Calculated properties

formula, symmetry, method, result
monoclinic Ca₂HfVO₆, #14, r2SCAN+U, mean onsite force constant of the calcium atoms 117 N/m; mean onsite force constant of the hafnium atoms 383 N/m; mean onsite force constant of the vanadium atoms 348 N/m; mean onsite force constant of the oxygen atoms 188 N/m
tetragonal Sr₃Fe₂O₄Cl₂, #139, r2SCAN+U, mean onsite force constant of the strontium atoms 102 N/m; mean onsite force constant of the iron atoms 185 N/m; mean onsite force constant of the oxygen atoms 136 N/m; mean onsite force constant of the chlorine atoms 52 N/m
rhombohedral RbCrSe₂, #160, r2SCAN meta-GGA, mean onsite force constant of the rubidium atoms 39 N/m; mean onsite force constant of the chromium atoms 144 N/m; mean onsite force constant of the selenium atoms 105 N/m
orthorhombic SnSbO₄, #65, r2SCAN meta-GGA, mean onsite force constant of the tin atoms 350 N/m; mean onsite force constant of the antimony atoms 346 N/m; mean onsite force constant of the oxygen atoms 185 N/m
Li2In2SiS6, Cc, r2SCAN meta-GGA, mean onsite force constant of the lithium atoms 31 N/m; mean onsite force constant of the indium atoms 158 N/m; mean onsite force constant of the silicon atoms 331 N/m; mean onsite force constant of the sulfur atoms 142 N/m
YAsO3, R3m, r2SCAN meta-GGA, mean onsite force constant of the yttrium atoms 246 N/m; mean onsite force constant of the arsenic atoms 396 N/m; mean onsite force constant of the oxygen atoms 205 N/m
yttrium scandium gallium garnet (Y₃Sc₂Ga₃O₁₂), -, r2SCAN meta-GGA, mean onsite force constant of the yttrium atoms 196 N/m; mean onsite force constant of the scandium atoms 278 N/m; mean onsite force constant of the gallium atoms 373 N/m; mean onsite force constant of the oxygen atoms 213 N/m
double perovskite La₂MgTiO₆, -, r2SCAN meta-GGA, mean onsite force constant of the lanthanum atoms 181 N/m; mean onsite force constant of the magnesium atoms 188 N/m; mean onsite force constant of the titanium atoms 343 N/m; mean onsite force constant of the oxygen atoms 171 N/m